Simulation summary

compound & method & result \\
\hline
the gas-phase oxidative addition WCp2 + Si2H6 → W(SiH3)2Cp2 & ωB97X-D3(BJ) & Hirshfeld charge of the tungsten atom in the product 0.12 e \\
addition channel of the gas-phase WO2Cl2 + SiH4 reaction leading to WH(O)(SiH3O)Cl2 & ωB97X-D3(BJ) & Hirshfeld charge of the tungsten atom in the product 0.71 e; Hirshfeld charge of the silicon atom in the product 0.40 e \\
the gas-phase addition WOF4 + BH3 → WH(BH2O)F4 & ωB97X-D3(BJ) & Hirshfeld charge of the tungsten atom in the product 0.89 e; Hirshfeld charge of the boron atom in the product 0.27 e \\
addition channel of the gas-phase WO2Cl2 + HCl reaction leading to WO(OH)Cl3 & ωB97X-D3(BJ) & Hirshfeld charge of the tungsten atom in the product 0.74 e \\
the gas-phase addition WOF4 + H2 → WH(OH)F4 & ωB97X-D3(BJ) & Hirshfeld charge of the tungsten atom in the product 0.87 e \\
insertion reaction WF6 + SiH2 → W(SiH2F)F5 in the gas phase & ωB97X-D3(BJ) & Hirshfeld charge of the tungsten atom in the product 0.82 e; Hirshfeld charge of the silicon atom in the product 0.34 e \\
addition channel of the gas-phase WOF4 + SiH4 reaction leading to W(SiH3)(OH)F4 & ωB97X-D3(BJ) & Hirshfeld charge of the tungsten atom in the product 0.79 e \\
the gas-phase addition WO2Cl2 + HI → WO(OH)Cl2I & ωB97X-D3(BJ) & Hirshfeld charge of the tungsten atom in the product 0.69 e \\